PBEsol on rescaled r²SCAN geometries run on NiSi (space group Pnma), interstitial P, P takes a site of Si and pushes that atom out, under 1 bar each of PH3 and H2, if no compound forms (remark: not checked against measurements; the lowest interstitial has a host atom off its site, which may take a high barrier to reach; in the undisturbed crystal it would dissolve less, bind to vacancies much more strongly and perhaps move faster) finished: log10 of the solubility in P atoms per host atom (100 °C) = -32.5, log10 of the solubility in P atoms per host atom (400 °C) = -17.6, log10 of the solubility in P atoms per host atom (800 °C) = -10.5
r2SCAN run on MoN (space group Pnma), interstitial phosphorus, P_N plus the kicked-out N atom, p_PH₃ = p_H₂ = 1 bar, competing compounds not considered (remark: not checked against measurements; the defect's cell may have distorted, which slightly raises its energy; the small cell strains the interstitial, raising its energy) finished: log10 of the solubility in P atoms per host atom (100 °C) = -60.4, log10 of the solubility in P atoms per host atom (400 °C) = -33.2, log10 of the solubility in P atoms per host atom (800 °C) = -20.5
r2SCAN run on TaN (space group P-6m2), interstitial P, P takes a site of N and pushes that atom out, under 1 bar each of PH3 and H2, if no compound forms (remark: not checked against measurements; the small cell strains the interstitial, raising its energy) finished: log10 of the solubility in P atoms per host atom (100 °C) = -96.8, log10 of the solubility in P atoms per host atom (400 °C) = -53.3, log10 of the solubility in P atoms per host atom (800 °C) = -33.0
RPBE on rescaled r²SCAN geometries run on PtAl₂ (space group Fm-3m), interstitial phosphorus, P_Pt plus the kicked-out Pt atom, p_PH₃ = p_H₂ = 1 bar, competing compounds not considered (remark: not checked against measurements; the lowest interstitial has a host atom off its site, which may take a high barrier to reach; in the undisturbed crystal it would dissolve less, bind to vacancies much more strongly and perhaps move faster; beyond the dilute limit, so only a formal value) finished: log10 of the solubility in P atoms per host atom (400 °C) = -0.5, log10 of the solubility in P atoms per host atom (800 °C) = 0.4
RPBE run on Ni (space group Fm-3m), interstitial P, ferromagnetic, under 1 bar each of PH3 and H2, if no compound forms (remark: not checked against measurements) finished: log10 of the solubility in P atoms per host atom (100 °C) = -15.3, log10 of the solubility in P atoms per host atom (400 °C) = -8.3, log10 of the solubility in P atoms per host atom (800 °C) = -4.9
r²SCAN+rVV10 on rescaled r²SCAN geometries run on TaC (space group Fm-3m), interstitial P, P takes a site of C and pushes that atom out, under 1 bar of P2, if no compound forms (remark: not checked against measurements; the small cell strains the interstitial, raising its energy) finished: log10 of the solubility in P atoms per host atom (100 °C) = -86.3, log10 of the solubility in P atoms per host atom (400 °C) = -49.6, log10 of the solubility in P atoms per host atom (800 °C) = -32.6
PBEsol on rescaled r²SCAN geometries run on Ti (space group P6₃/mmc), interstitial phosphorus, 1 bar P2 atmosphere, in the absence of compound formation (remark: not checked against measurements; beyond the dilute limit, so only a formal value) finished: log10 of the solubility in P atoms per host atom (100 °C) = 23.2, log10 of the solubility in P atoms per host atom (400 °C) = 10.7, log10 of the solubility in P atoms per host atom (800 °C) = 4.9